Formula	Method	W$_{sep}$ [J m⁻²]	d$_{min}$ (film–substrate) [angstrom]	Work function difference (Ti$_3$Al minus IrSi) [eV]
P63/mmc Ti3Al(10-10) on Pnma IrSi(011)	r2SCAN+rVV10	4.14	2.37	-1.43